compound & system & method & remark & ΔE$_B$(Zn 2p) with respect to the pristine-film Zn average [eV] \\
\hline
InGaZnO$_4$ (amorphous, low density, 5.24 g/cm³) & Zn atom (neighbours O at 1.87, 1.90 and 1.92 Å; nearest metal Ga at 3.15 Å; 2.96 Å from the defect) at an O vacancy (charge +2; the missing O was bonded to 1 In and 2 Zn; nearest metals Zn at 2.2 Å, In at 2.4 Å, Zn at 3.0 Å, Ga at 3.1 Å and Ga at 3.2 Å) & HSE06 ΔSCF on r2SCAN geometries & not checked against measurements; a learned potential made the glass; without the cell's charged background, about 0.2 eV higher per unit of positive charge & 1.32 \\